DFT results

Formula & Space group & System & Theory & Remark & Calculated bandgap [eV] \\
\hline
Ge9C & R3m & (11-20) surface, 7.8 Å film & hybrid DFT (HSE06) & - & 0.22 \\
Ca2NbN3 (110) surface & C2/c & 10.8 Å film & hybrid DFT (HSE06) & - & 1.76 \\
ordered CuIn0.5Al0.5Se2 & Fmm2 & - & DFT (r2SCAN) & - & 0.44 \\
CoAlCl6 & C2 & - & evGW0@r2SCAN & - & 4.12 \\
Au8AgIn2 & Immm & - & DFT (PBEsol) & - & 0.00 \\
YPd & P21/m & - & DFT (PBEsol) & doubtful: it relaxed to a cell whose proportions differ from the given one's by over 8% & 0.00 \\
MnPt6Ni5 (001) surface & P2/m & 12.9 Å film & HISS & - & 0.00 \\
HfCrFeAl (110) surface & F-43m & 6.5 Å film & PBEsol+DMFT & - & 0.00 \\